With r²SCAN, we obtain for IrTa (P2$_1$/m) an imaginary dielectric function ε$_2$ (interband only) at 3 eV of 21 and an imaginary dielectric function ε$_2$ (interband only) at 5 eV of 17.

Calculations on C$_{20}$H$_{16}$MnN$_6$O$_{10}$ (P$\bar{1}$) with r2SCAN+rVV10 yield a volume magnetization μ$_{0M}$ of 0.12 T.